First-principles data

[DFT-PBEsol] La₃LuO₆ [P3m1, No. 156]: formation energy = -3.45 eV per atom
[DFT-HSE06] ordered Ti₂Ga₀.₅Al₀.₅N [P6̄m2, No. 187]: formation energy = -1.29 eV per atom